Calculated properties

We ran rev-vdW-DF2 on the TiCl4 adsorption complex on clean Rh(111) (molecular adsorption, coverage 1.01 nm⁻²) and found that its minimum Ti-Rh distance between adsorbate Ti and surface Rh is 2.14 Å.